Within HSE06, ScLiAlSn (Pmmm) is found to have a cell volume per atom of 19.0 A^3/atom. 8H-ZnS (P63mc) (started as P63mc) was studied in PBEsol+D3(BJ), where its calculated smallest direct gap equals 2.224 eV. In the lab, it shows a band gap of 3.83 eV (8H). rhombohedral Bi₃InS₆ (#160) (at 1 GPa) was studied in LDA, where its cell volume per atom equals 23.3 A^3/atom. tetragonal LaPtNiIn₂ (#129) was studied in PBEsol, where its cell volume per atom equals 21.3 A^3/atom.